crystal & symmetry & theory & remark & hole mass (harmonic mean over directions) [m_e] \\
\hline
In3AlO6 & R-3 & GGA-PBEsol & doubtful & 4.047 \\